At the DFT (PBE) level, triclinic Rb4Fe2S5 [P-1] shows a total magnetic moment per atom of 0.00 μB per atom. At the HSEsol level, RbAlS2 [C2/c] shows a total magnetic moment per atom of 0.00 μB per atom. According to r2SCAN meta-GGA, rutile TiO2 [P42/mnm] has a total magnetic moment per atom of 0.00 μB per atom. At the r2SCAN+U level, tetragonal HeCoF3 [P4/mbm] shows a total magnetic moment per atom of 0.00 μB per atom. At the r2SCAN meta-GGA level, LaWC2 [Pnma] shows a total magnetic moment per atom of 0.00 μB per atom. At the HSE06 hybrid DFT level, monoclinic Fe2O(PO4) [C2/c] shows a total magnetic moment per atom of 0.00 μB per atom. According to r2SCAN meta-GGA, monoclinic Rb3YF6 [P21/c] has a total magnetic moment per atom of 0.00 μB per atom. At the DFT (PBE) level, rhombohedral Zr5Ta3C8 [R-3m] shows a total magnetic moment per atom of 0.00 μB per atom. At the r2SCAN meta-GGA level, tetragonal KMgCuC4 [P4222] shows a total magnetic moment per atom of 0.00 μB per atom. At the r2SCAN meta-GGA level, hexagonal Zn2InGaO5 [P63/mmc] shows a total magnetic moment per atom of 0.00 μB per atom. According to r2SCAN meta-GGA, tetragonal Pd2Cu2Au [P4/nmm] has a total magnetic moment per atom of 0.00 μB per atom. According to r2SCAN meta-GGA, hexagonal ZrN [P63/mmc] has a total magnetic moment per atom of 0.00 μB per atom.